At the ωB97X-D3(BJ) level, the reactant complex of the gas-phase ligand exchange Sc(MeCp)3 + Al(CH3)3 → Sc(MeCp)2(CH3) + Al(MeCp)(CH3)2 (singlet) shows a Sc-C bond length (bond that breaks during the reaction) of 2.45 angstrom, a Mayer bond order of the reaction's scissile Sc–C bond of 1.03, an Al-C bond length (bond that breaks during the reaction) of 1.97 angstrom, a Mayer bond order of the reaction's scissile Al–C bond of 1.04, a Sc–C distance (bond formed in the reaction) of 5.69 angstrom and a MBO(Sc–C) for the bond formed during the reaction of 0.00.
At the ωB97X-D3(BJ) level, the transition state of the gas-phase protolysis Sc(MeCp)3 + N2H4 → Sc(NH2NH)(MeCp)2 + MeCpH (singlet path; MeCpH: 1-methylcyclopentadiene) shows a bond-breaking Sc···C distance of 2.97 angstrom, a bond order (Mayer) of the Sc–C bond undergoing cleavage of 0.32, a bond-breaking H···N distance of 1.36 angstrom, a bond order (Mayer) of the H–N bond undergoing cleavage of 0.32, a length of the developing scandium–nitrogen bond of 2.15 angstrom and a Mayer bond order of the developing scandium–nitrogen bond of 1.10.